DFT results

Task: estimate the LAK result for ordered In₀.₈Ga₀.₂As in R3m (remark: doubtful: it includes the strain energy of another functional's geometry).
Answer: formation energy -0.43 eV/atom

Q: What does PBEsol give for IrCo3Te8 in C2/m (remark: doubtful: it includes the strain energy of another functional's geometry)?
A: The formation energy is -0.13 eV/atom.